First-principles data

Formula & Symmetry & Case & Functional & Remark & Result \\
\hline
(010)-oriented Ga₃Co₆Fe surface & P2₁/m & film 6.0 angstroms in thickness & vdW-DF-cx & - & electronic DOS in a window of about ±0.2 eV centered on the Fermi energy 1.100 states/eV per atom; near-EF spin polarization -54.39 %; highest spin magnetic moment among all atomic sites 2.813 μB \\
CuMg₃CaSe₅ & Imm2 & - & r²SCAN & - & electronic DOS in a window of about ±0.4 eV centered on the Fermi energy 0.361 states/eV per atom \\
orthorhombic CuGeO₃ & Pmma & substitutional B on the Ge site, 1 out of 8 & r2SCAN+D3(BJ) & not the ground state & substitutional energy -0.41 eV \\
In₂Sc₃YN₆ & P3m1 & neutral Sc antisite on the In site (site 1 of 2), relative to the pure elements, supercell of 48 atoms & HSE & doubtful: it includes the strain energy of another functional's geometry & defect formation enthalpy ΔHf -4.49 eV \\
SnZnCu₂S₄ & I4̄ & substitutional Cd on the Sn site, 1 out of 4 & rev-vdW-DF2 & doubtful: it includes the strain energy of another functional's geometry & substitutional energy 0.10 eV \\
Al₃Ga₅P₅As₃ & Pm & substitutional Si on the P site (site 5 of 5), 1 out of 10 & WC & doubtful: it includes the strain energy of another functional's geometry & substitutional energy 1.25 eV \\
BiAu₂Y₂ & P4/mbm & - & optB88-vdW & doubtful: it includes the strain energy of another functional's geometry & formation energy -0.87 eV per atom \\
VSn2 & P6222 & (0001) surface, 12.1 Å film & GGA-PBEsol & doubtful & WF 4.21 eV \\